Crystal	Space group	Functional	Remark	Bulk modulus K [GPa]	measured
tetragonal Nb₃Ta₄	I4/mmm	MACE-MPA-0 (machine-learned potential)	-	178	-
tetragonal GaLaZn₃	I4mm	PET-OMat-S (machine-learned potential)	-	67	-
rhombohedral Ga₃MoSc₂	R3̄m	PBEsol	-	117	-
cubic N₃Sc₄	Pm3̄m	HSE06	-	178	-
monoclinic CNNb₂Ti₂	Pm	PBEsol	doubtful: it relaxed to a cell whose proportions differ from the given one's by over 8%	221	-
hexagonal hafnium nitride	P6₃/mmc	PET-OMAD-S (machine-learned potential)	-	248	HfN (rock salt, Fm-3m): bulk modulus = 306 GPa (from single-crystal elastic constants)
trigonal Al₈N₅P₃	P3m1	PBEsol	-	127	-
rhombohedral HfPd₂Te₆	R3̄	PET-OMAD-S (machine-learned potential)	-	36	-